First-principles data

| Crystal | Space group | Theory | Lowest zone-center optical phonon frequency (negative if imaginary) [cm⁻¹] |
|---|---|---|---|
| InGa2AlSb4 | Pm | DFT-LDA | 33.06 |